Simulation summary

| Compound | Space group | Case | Functional | Result | lab value |
|---|---|---|---|---|---|
| PtFe | Pm-3m | at 7.5 GPa | PBE | near-Fermi-level density of states (DOS, window half-width ≈ 0.2 eV) 1.302 states/eV per atom; near-EF spin polarization -80.89 %; maximum local spin moment 2.939 Bohr magnetons | PtFe (CuAuI type, P4/mmm) at ambient pressure: ordered moment 2.8 μB (for Fe, 300 K, ordered, moment parallel to c, neutron diffraction) |
| orthorhombic CaZrO₃ (calcium zirconium oxide) | #62 | in the unit cell of CrZrO₃ | r2SCAN | avg. NN distance rNN 2.042 Å; Ca-site bond length averaged over the 4 nearest neighbours 2.119 Å | - |
| orthorhombic BaPbHfZrO₆ | #47 | - | PBEsol | cell parameter a 4.152 Å; cell parameter along the b axis 5.870 Å; c 5.870 Å; theoretical density 8.244 g/cm3; avg. NN distance rNN 2.244 Å; shortest Pb nearest-neighbour distance 2.935 Å | - |
| monoclinic SnCd₃Se₂Te₂ | #12 | (001)-plane biaxial strain: +2%, cell clamped out of plane | PBEsol | avg. NN distance rNN 2.867 Å; shortest Sn nearest-neighbour distance 2.960 Å; largest Sn–ligand distance in the first coordination shell 3.113 Å | - |